Within GGA-PBEsol, Na2ThAs2 [P-3m1] (in the Na2ThP2 lattice) is found to have a bulk modulus of 65 GPa.
ordered Ga0.2Al0.8P0.8As0.2 [I-4] was studied in GFN1-xTB (tight binding), where its bulk modulus equals 69 GPa.
Within MACE-MPA-0 (machine-learned potential), Zr3Ta3In2 [I4mm] (in the Ta3Nb3In2 lattice) is found to have a bulk modulus of 198 GPa.
Within rVV10, CdPtSn [F-43m] is found to have a bulk modulus of 82 GPa.
W2PtCo2Si4 [P3m1] was studied in r²SCAN, where its bulk modulus equals 214 GPa.
YFeCd5 [P4/mmm] was studied in r²SCAN (remark: not the ground state), where its bulk modulus equals 62 GPa.
Within HSE, MgNi2 [Pnma] is found to have a bulk modulus of 122 GPa.
Within GGA-PBEsol, SrAu3Pb [P4/nmm] is found to have a bulk modulus of 67 GPa.